DFT results

Zn-Mo co-doped wurtzite GaN with 25% Zn and 8.33% Mo on the cation sites, stress-free, one quasi-random Ga32Zn12Mo4N48 cell
functional: r²SCAN+rVV10
remark: an electronic state is unsure
mean interatomic distance from Mo to its bonded neighbors: 1.870 Å